Computed values

Crystal & Space group & Method & Volume [Å³/atom] \\
\hline
CuIrHf$_{4}$ & Cmmm, No. 65 & r²SCAN & 18.6 \\
C$_{11}$H$_{16}$O$_{5}$ & P$\bar{1}$, No. 2 & r2SCAN+rVV10 & 8.1 \\
AuCeN & P4/nmm, No. 129 & r²SCAN & 19.0 \\
DyNd$_{3}$Tl$_{4}$S$_{8}$ & R$\bar{3}$m, No. 166 & r2SCAN+rVV10 & 27.1 \\
Ni6Co3S8 & Imm2 & r²SCAN & 14.5 \\
Al$_{7}$Pt$_{4}$Ca$_{3}$ & C2/m, No. 12 & r²SCAN & 18.5 \\
K3AuBr2 & I4/mmm & r2SCAN+rVV10 & 35.2 \\
Cr$_{4}$W$_{3}$V$_{2}$ & P$\bar{3}$m1, No. 164 & r²SCAN & 13.5 \\